DFT results

Task: estimate the HSE06@PBE result for the (001) surface of high-temperature clinoenstatite (MgSiO₃) (9.8 Å thick film).
Answer: calculated band gap 4.97 eV
As measured, bulk MgSiO3 (enstatite, Pbca) has a band gap of 8.8 eV (300 K, normal-incidence specular reflectance).